Computed values

At the r2SCAN meta-GGA level, the (111) surface of YTh3 (space group Pm-3m) (11.5 Å film) shows a nearest-neighbor distance averaged over all atoms of 3.463 Å, a film thickness (nucleus to nucleus) of 8.745 Å and a minimum distance between any two atoms of 3.424 Å.

According to PBE+D3(BJ), an ultrathin sheet of InSb (space group P4/nmm, No. 129) (3 layers) has a nearest-neighbor distance averaged over all atoms of 2.991 Å, a separation of the outermost nuclei along the surface normal of 13.34 Å and a mean interlayer d-spacing of 4.862 Å.

According to GGA-PBEsol, the (100) surface plane of ordered GaAs$_{0.4}$Sb$_{0.6}$ (space group Imm2, No. 44) (8.4 Å film) has a valence band maximum below the vacuum level of 4.69 eV.

According to GGA-PBE, BaFe$_{2}$PAs (space group I4mm, No. 107) has a lowest zone-centre optic mode frequency (negative when imaginary) of 92.28 cm⁻¹.